Calculated properties

DFT-r2SCAN gives C at the Σ7 (321)[-111] symmetric tilt grain boundary in bcc W (best interstitial site found, one segregated atom per 0.94 nm² of boundary plane) (remark: this method missed its lab check) a solute binding energy relative to an interstitial site in bulk W, negative if bound of -2.29 eV.